{"formula": "N2H4(a) → NH2NH(a) + H(a) on the Ir(111) surface with a preadsorbed chlorine density of 7.8 atoms/nm²", "case": "1.03 nm² of surface per periodic cell", "xc": "rev-vdW-DF2", "remark": "this method missed its lab check on clean surfaces' barriers; the barrier may be too high, as the path starts above the reactants' lowest state; the layer rearranges into a higher form than its reference, and a lower one may exist; the search may have missed a lower arrangement of the layer; any barrier to entering the layer is left out", "energy of the transition state relative to the gas-phase reactant [eV]": -0.54}
{"formula": "(CH3)2NNH2* → CH3N(CH2)NH2* + H* on Ru(0001) already carrying 2.9 × 10¹⁴ CH2CHCH2/cm²", "case": "1.02 nm² of surface per periodic cell", "xc": "rev-vdW-DF2", "remark": "this method missed its lab check on clean surfaces' barriers; any barrier to entering the layer is left out", "energy of the transition state relative to the gas-phase reactant [eV]": -0.51}
{"formula": "the reaction H2O2* → OOH* + H* on Rh(111) precovered with 1.9 (Cp) per nm²", "case": "1.57 nm² cell", "xc": "rev-vdW-DF2", "remark": "this method missed its lab check on clean surfaces' barriers; any barrier to entering the layer is left out; a reactant or product has no intact minimum; further bonds break past the saddle", "energy of the transition state relative to the gas-phase reactant [eV]": -0.18}
{"formula": "the reaction MoO2I2* → MoOI2* + O* on Mo(321) precovered with 16.2 B per nm²", "case": "1.11 nm² cell", "xc": "rev-vdW-DF2", "remark": "this method missed its lab check on clean surfaces' barriers; the saddle has no imaginary mode on a rigid slab; the surface itself rearranges; the search may have missed a lower arrangement of the layer", "energy of the transition state relative to the gas-phase reactant [eV]": -2.81, "energy of the transition state less that on the clean surface, both relative to the gas [eV]": 4.06}